Computed values

Task: estimate the SevenNet-l3i5 (machine-learned potential) result for a vanadium-on-Nb substitution (8-fold site) in Nb3Ru4In (space group R-3m, #166) (sublattice concentration 1/12).
Answer: substitution energy E_sub -0.01 eV

Q: What does LDA give for Ge substituting for Bi (site 2 of 2) in Bi3Se4 (space group R-3m) (1 in 12) (remark: doubtful: it includes the strain energy of another functional's geometry)?
A: The substitution energy E_sub is -0.07 eV.